{"compound": "unsupported 6-cation-layer (111) slab cleaved from ferroelectric o-HfO2 (Pca21)", "system": "P ∥ c, 1 × (OH⁻ at +P, H⁺ at −P), 2 Y_Hf + 1 V_O per 45 Å² cell, dopants in the −P surface cation layer", "method": "r2SCAN+rVV10", "remark": "not checked against measurements; includes a lasting rearrangement of the host; sensitive to the arrangement of H; the k-mesh can miss a band edge", "ionization energy (IE) of the surface toward which the polarization points [eV]": 6.51, "IP on the negative side of the polarization [eV]": 4.96, "E_vac − E_CBM at the positive polar face [eV]": 2.69, "electron affinity χ of the negatively poled surface [eV]": 1.13, "calculated band gap E_g (counting any surface states) [eV]": 3.83}
{"compound": "α-cristobalite SiO2(101) at a hydroxyl coverage of 4.9 nm⁻² (one OH per silanol Si)", "system": "reaction O-H* + SiMe4 → O-SiMe3* + CH4 (first ligand exchange), computational cell spanning 1.63 nm^2", "method": "r2SCAN+rVV10", "ZPE(TS) − ZPE(adsorbed reactants) [eV]": -0.01, "zero-point energy of the transition state relative to that of the isolated reactants [eV]": 0.00, "zero-point vibrational energy (ZPVE) correction to the adsorption energy prior to reaction [eV]": 0.01, "ΔZPE (separated reactants → separated products) [eV]": -0.02}
{"compound": "amorphous InGaZnO4 with a low mass density of 5.53 g cm⁻³", "system": "In atom (neighbours O at 2.07, 2.08, 2.09, 2.11 and 2.20 Å; nearest metal In at 2.98 Å; 2.6 Å from the defect) at interstitial H (charge +1; as a hydroxyl; nearest metals In at 2.5 Å, In at 2.6 Å, Ga at 2.9 Å, In at 3.2 Å and In at 3.5 Å)", "method": "LAK on r2SCAN geometries", "remark": "such values missed their lab check, which had only other elements; a learned potential made the glass", "¹¹⁵In quadrupole coupling C_Q (eQV_zz/h) [MHz]": 200, "electric-field-gradient (EFG) asymmetry η": 0.66}
{"compound": "zinc blende ZnO with Se on 2.08% of the anion sites", "system": "variable-cell relaxation to zero stress, Zn48O47Se supercell", "method": "HSE06 on r2SCAN+rVV10 geometries", "remark": "this method missed its lab check", "calculated band gap E_g (counting any defect levels) [eV]": 2.19}
{"compound": "O on C's site with added H near the interface of nitrided SiO2 on the polar faces of 4H-SiC", "system": "6.8 Å into 4H-SiC from interface 1, Si face (0001) of 4H-SiC against nitrided SiO2", "method": "TASK", "remark": "one site in one model; one charge is only metastable; the passivant doesn't stay bonded at the defect; the same calculation in HSE06 missed its lab check", "thermodynamic transition level ε(+2/+1) relative to the 4H-SiC valence band maximum [eV]": -1.28}
{"compound": "H* release from Mo((CH3)3CN)2(N(CH3)2)2* to form Mo((CH3)3CN)2(CH3NCH2)(N(CH3)2)* on Mo(321) bearing a coadsorbed O layer of 7.8 atoms per nm²", "system": "periodic surface cell of 1.67 square nanometres", "method": "r2SCAN+rVV10//rev-vdW-DF2", "remark": "the same calculation in rev-vdW-DF2 missed its lab check on clean surfaces' barriers; the layer rearranges into a higher form than its reference, and a lower one may exist; it may split as it lands", "E_a from the adsorbed reactant [eV]": 0.81}
{"compound": "Ge(111) surface with each topmost Ge atom bonded to one H atom", "system": "etch step (*Ge)3Ge(CH3) + H2O(g) → (*Ge)2Ge(CH3)(OH) + *GeH (H2O breaking the Ge-Ge back bond), lateral cell size: 1.25 nm²", "method": "r2SCAN+rVV10", "remark": "its k-points omit Γ, so the gap may be too wide", "slab HOMO energy vs. vacuum before the reaction step [eV]": -4.56, "energy of the lowest unoccupied state of the initial slab, referenced to vacuum [eV]": -3.07}
{"compound": "the aqueous cleavage of the Si-O bond of Si(OH)F2-OSiH3 (a cluster model of SiO2) by HF", "system": "no further explicit waters, etchant at 1 mol/L, associative path", "method": "ωB97M-V/SMD//B3LYP-D4", "remark": "this method missed its lab check; the change with temperature is unreliable", "Gibbs free energy barrier at 80 °C (largest rise from the reactants or any preceding minimum) [kJ/mol]": 101.5, "log10 of the Eyring rate constant per bond (s⁻¹) at 80 °C and 1 M etchant": -2.1}
{"compound": "Si0.5Ge0.5(100), with OH on each dimer's Si and H on its Ge, on alternate sides of the row", "system": "Hf atom (bonded to 4 Cl, and to O of the surface) of intact adsorbed HfCl4, coverage 0.82 per nm²", "method": "r2SCAN on r2SCAN+rVV10 geometries", "remark": "one random arrangement of the alloy", "ground-state partial charge on Hf from Bader analysis [e]": 2.39}
{"compound": "Al-Ta co-doped Pbcn HfO2 (6.25 cat.% Al, 6.25 cat.% Ta)", "system": "lattice-matched to the polar phase's (001) plane under -2% biaxial strain, own minimum-energy orientation, cation disorder from a single Hf28Al2Ta2O64 SQS", "method": "r2SCAN+rVV10", "volume/cation [Å³]": 35.48, "mean biaxial stress (tension positive) [GPa]": -0.8}
{"compound": "amorphous mixed oxide of indium, gallium and zinc in the atomic proportions 1:1:2", "system": "O atom (bonded to 4 Zn; 3.08 Å from the defect) at interstitial H (charge +1; as a hydroxyl; nearest metals Zn at 2.4 Å, In at 2.6 Å, In at 2.7 Å, Zn at 2.9 Å and Zn at 3.0 Å)", "method": "r²SCAN", "remark": "such values missed their lab check; a learned potential made the glass", "¹⁷O QCC (C_Q) [MHz]": 2.49, "electric-field-gradient (EFG) asymmetry η": 0.77}
{"compound": "HfO2", "space_group": "#29", "system": "Ti on the Hf site paired with C on the O site, charge +1, spin 1/2, on the O site with 3 Hf at a mean 2.10 Å, about C1 symmetry, nucleus: C with 1 O at 1.41 Å, 1 Ti at 1.94 Å and 1 Hf at 2.28 Å, part of the defect and with the most spin", "method": "DD-PBE0 on HSE06 geometries", "remark": "this charge is never the stable one; the electron may be partly the host's own", "isotropic HFCC for ¹³C [MHz]": 57.9, "dipolar ¹³C hyperfine coupling constant T (A∥ = a_iso + 2T) [MHz]": 54.8, "net spin within the atom's Voronoi cell [electrons]": 0.620}
{"compound": "β-Si3N4(0001) surface with 6.0 NH2/nm² and 6.0 NH/nm²", "system": "reaction N-H* + Ta(NtBu)(NMe2)3 → N-Ta(NtBu)(NMe2)2* + HNMe2 (first ligand exchange), computational cell spanning 1.50 nm^2", "method": "RPBE//r2SCAN+rVV10", "remark": "not checked against measurements", "E_ads before reaction (negative = bound) [eV]": 0.54, "overall reaction energy ΔE (isolated reactants → isolated products) [eV]": 0.49, "energy of reaction with all products still adsorbed, relative to the isolated reactants [eV]": 1.78, "energy of desorption of the volatile reaction product [eV]": -1.29}
{"compound": "p(2×2)-reconstructed clean Si(100) with buckled dimers", "system": "one impact of a neutral 25 eV Ar atom, 75° off-normal incidence, trajectory 0.90 Å from an outermost Si and 1.96 Å from Si 0.7 Å beneath the top, 0 K substrate, depths referenced to the uppermost host atom, positive downward, negative above it", "method": "r2SCAN molecular dynamics", "remark": "one trajectory, not a mean", "potential energy change ΔV at 1.2 fs along the trajectory [eV]": 0.00, "potential energy change ΔV at 7.1 fs along the trajectory [eV]": 0.07, "potential energy change ΔV at 13 fs along the trajectory [eV]": 0.25, "potential energy change ΔV at 19 fs along the trajectory [eV]": 0.50, "potential energy change ΔV at 25 fs along the trajectory [eV]": 0.58, "potential energy change ΔV at 31 fs along the trajectory [eV]": 0.41}
{"compound": "O-vacancy defect close to the Al2O3-on-InAs(001) interface (InAs termination: In)", "system": "3.2 Å into the amorphous Al2O3 from interface 2, the lower cation-terminated (001) face of InAs against Al2O3, at a site bonded to 3 Al", "method": "TASK", "remark": "one site in one model; a metastable level in HSE06; a nearby site is lower; a lower state of another sort isn't counted; the same calculation in HSE06 missed its lab check", "ε(+1/0) − E_VBM, InAs [eV]": 0.49}
{"compound": "Be_Ta in a-Ta75Si25", "system": "site-averaged", "method": "r²SCAN", "remark": "not checked against measurements; a learned potential made the glass; sites were chosen for an easy hop of the host's atom", "vacancy binding energy, E_b, with a neighbouring Ta vacancy (positive if attractive) [eV]": -0.03, "activation barrier for a jump into an adjacent vacant Ta site [eV]": 0.57, "activation energy of the vacancy hop relative to that of Ta itself (difference in barriers minus vacancy binding) [eV]": 0.12}
{"compound": "vitreous ZrO2", "system": "reaction Zr-O + H2S → Zr-SH + H-O of one molecule with one Zr-O bond, for one representative 2.04 Å Zr–O bond, attacked Zr coordinated by 6 O, leaving O by 3 Zr, at 106° and 142° to the breaking bond", "method": "PBE0-D3(BJ) on r2SCAN+rVV10 geometries", "remark": "not checked against measurements; a learned potential made the glass; other bonds change too; the search is unsure in glasses with a metal", "relative energy ΔE of the reactant complex (free gas + empty glass = 0) [eV]": 1.97}
{"compound": "AlN(10-10), with one NH2 on each top Al and one H on each top N", "system": "Hf atom (bonded to 4 N, and to N of the surface) of intact adsorbed Hf(NMe2)4, coverage 1.08 per nm²", "method": "PBEsol ΔSCF on r2SCAN+rVV10 geometries", "remark": "not checked against measurements; less sure for a transition metal in a compound", "Hf 4f7/2 core-level shift referenced to Hf bound to 4 N in gaseous TDMAH [eV]": -1.32}
{"compound": "the reactant complex of the gas-phase oxidative addition Ni(PF3)3 + CH3CH2I → Ni(C2H5)I(PF3)3", "system": "singlet", "method": "ωB97X-V", "Hirshfeld group charge Q of the atoms originating from the first reactant [e]": -0.24}
{"compound": "a bilayer of GaSe-type Ga2SSe (S-Ga-Ga-Se from the bottom) on PtSe2 in AbC BaaB stacking", "system": "sites lettered from the bottom, anions in capitals, strained to a common lattice", "method": "optB86b-vdW", "remark": "not checked against measurements", "potential step (top vacuum minus bottom vacuum) [mV]": 309.8, "interlayer shear phonon frequency with the layers treated as rigid [cm⁻¹]": 15.5, "wavenumber of the rigid-layer breathing mode [cm⁻¹]": 26.0}
{"compound": "shorted parallel-plate capacitor made of (0001)-oriented WZ Ga0.67Sc0.33N and (111)-oriented, zirconium-terminated ZrN electrodes", "system": "8-cation-layer film, minority cations ordered in zigzag chains, rocksalt ZrN electrodes strained to the film lattice, monodomain", "method": "PBEsol on r2SCAN+rVV10 geometries", "remark": "not checked against measurements; an interface reacted; carriers spilled into the film in r2SCAN+rVV10, so barriers and fields reflect a pinned band edge, not the interface", "normal component of the electric field within the film (negative if directed against the polarisation) [MV/cm]": 6.6}
{"compound": "reaction AlH2(Cp)* → AlH(Cp)* + H* on Al/Cu-terminated η2-CuAl(001) (axes b < c < a)", "method": "harmonic transition-state theory on RPBE//rev-vdW-DF2", "remark": "no saddle was found on the path", "log10 k_fwd (s⁻¹) at 200 °C": 11.4, "log10 k_fwd (s⁻¹) at 300 °C": 11.8, "log10 k_fwd (s⁻¹) at 400 °C": 12.2, "log10 k_b (s⁻¹ per site, unit coverages) at 300 °C": 13.1, "base-10 logarithm of the reactive sticking coefficient at 300 °C": 0.0}
{"compound": "reactant complex of the gas-phase abstraction Sc(Me-amd)3 + H → Sc(CH3NC(CH2)NCH3)(Me-amd)2 + H2", "system": "doublet; Me-amd: N,N'-dimethylacetamidinate", "method": "ωB97M-V//ωB97X-D3(BJ)", "remark": "not checked against measurements", "H_rel (298 K, separated reactants as zero) [kJ/mol]": 0.9}
{"compound": "subsurface interstitial F under the Rh(111) surface", "system": "the most weakly bound atom of an adsorbed layer of 5.3 F atoms/nm² (3 per cell), with the others left on the surface, most stable site 2.15 to 4.3 Å deep", "method": "rev-vdW-DF2", "remark": "a host atom moved far off its site; metastable, as a structure with a displaced host atom lies lower", "F vibrational frequency (lowest of three modes, frozen lattice) [cm⁻¹]": 122, "middle of three vibrational eigenfrequencies with only the F atom free to move [cm⁻¹]": 164, "wavenumber ν̃ of the highest of three localised fluorine vibrations in a static lattice [cm⁻¹]": 399}
{"compound": "Ga2O3", "space_group": "R-3c", "system": "corundum-type structure, in shear on (0001) along [-1100], other stresses relaxed", "method": "r²SCAN", "true stress in shear at 1.4% strain [GPa]": 1.21, "true stress in shear at 3.5% strain [GPa]": 2.98, "true stress in shear at 7% strain [GPa]": 5.87, "true stress in shear at 10.5% strain [GPa]": 8.49, "true stress in shear at 14% strain [GPa]": 10.7}
{"compound": "ZrHfO4", "space_group": "#7", "system": "O-site vacancy paired with Sc on the Hf site, polar orthorhombic phase, Hf and Zr in alternate (001) planes, charge +2, spin 1/2, on the O site with 2 Hf and 1 Zr at a mean 2.11 Å, about C1 symmetry, nucleus: O with 2 Zr at 2.02 to 2.30 Å and 1 Hf at 2.11 Å, 2.54 Å from the atom with the most spin", "method": "HSE06", "¹⁷O Fermi contact term [MHz]": -16.5, "axial component of the ¹⁷O hyperfine tensor, (A∥ − A_iso)/2 [MHz]": -18.4, "net spin within the atom's Voronoi cell [electrons]": 0.107, "l = 0 projected spin population in the atom's PAW sphere [electrons]": 0.003, "PAW-sphere p spin population of the atom [electrons]": 0.096}
{"compound": "2H-WSe2", "system": "P on the Se site paired with Nb on the W site, 2H polytype, at the measured lattice, charge 0, Cs symmetry, local vibrational mode: the highest of 3", "method": "PBEsol", "harmonic frequency ω [cm⁻¹]": 368}
{"compound": "free-standing (11-20) film of 9 cation layers cut from hexagonal (P-3m1) La2O3", "system": "clean slab, indexed to a 3.9 × 3.9 × 6.1 Å bulk cell", "method": "one-shot HSE06 on r2SCAN+rVV10 orbitals and geometries", "remark": "not checked against measurements", "surface formation energy (mean of both faces) [J m-2]": 1.04, "energy above bulk hexagonal (P-3m1) [meV per cation]": 298.9}
{"compound": "non-crystalline In-Ga oxide of metal composition In:Ga = 3:1", "system": "In atom (neighbours O at 2.09, 2.10, 2.11, 2.14, 2.19 and 2.63 Å; nearest metal In at 3.22 Å; 3.15 Å from the defect) at interstitial H (charge +1; as a hydroxyl; nearest metals Ga at 2.5 Å, In at 2.5 Å, In at 2.6 Å, In at 2.6 Å and In at 3.1 Å)", "method": "HSE06 ΔSCF on r2SCAN geometries", "remark": "not checked against measurements; a learned potential made the glass; without the cell's charged background, about 0.2 eV higher per unit of positive charge", "In 3d BE shift vs. mean In BE of the defect-free film [eV]": 0.04}
{"compound": "F-43m phase of AlAs with Mg-for-Al substitution at 6.25% of the Al positions (doping level 1.4×10²¹ cm⁻³)", "system": "without spin-orbit coupling, periodic arrangement of neutral dopant atoms, undoped bulk r2SCAN cell dimensions", "method": "HSE06 on r2SCAN geometries", "remark": "not checked against measurements", "dopant scattering strength for holes 0.18 eV from the band edge at scattering vector 0.78 Å⁻¹, as rms matrix element times cell volume [eV Å³]": 71}
{"compound": "molybdenite (MoS2)", "space_group": "#194", "system": "O on the S site paired with F on the S site, 2H polytype, at the measured lattice, charge 0, Cs symmetry, local vibrational mode: the 3rd highest of 4", "method": "r²SCAN", "harmonic frequency ω [cm⁻¹]": 505}
{"compound": "TiRu", "space_group": "#221", "system": "Ga diffusion via vacancies, Ru-site substitutional–vacancy pair, vacancy also on the Ru site", "method": "r²SCAN", "remark": "not checked against measurements; an upper bound; activation energies built on it missed their lab check", "3D migration barrier [eV]": 4.28, "energy of the highest solute–vacancy exchange transition state above the lowest-energy solute–vacancy pair [eV]": 3.57}